When the reaction Al-O + CH3OH → Al-OCH3 + H-O of one molecule with one Al-O bond in glassy LaAlO3 (one Al–O site (1.72 Å) chosen for a low transition state, Al attacked and bonded to 4 O, O leaving and bonded to 1 Al and 2 La at 103° and 143° to the bond, measured in the product) is calculated with r²SCAN+rVV10 (remark: a learned potential made the glass; other bonds change too; the attacked bond doesn't fully break), the net atomic charge on the attacked Al (Bader) is 2.50 e, the atoms-in-molecules (AIM) net charge of the leaving oxygen is -1.40 e, the q_Bader(O of the molecule) is -1.33 e and the atoms-in-molecules (AIM) net charge of the transferred hydrogen is 0.60 e.